Computed values

Within r2SCAN+rVV10 with HSE06 band edges, hexagonal La(0001) on cubic CdF$_2$(111) (remark: this method failed a lab check: a barrier's change between two metals on one substrate) is found to have an electron Schottky barrier of 0.484 eV and a hole Schottky barrier of 4.74 eV.

I4/mmm Pt2Si(101) on Pnnm Bi2O2S(021) was studied in r2SCAN+rVV10, where its shortest nearest-neighbour distance across the interface equals 2.24 Å and its dipole-induced potential shift at the interface equals 0.866 eV.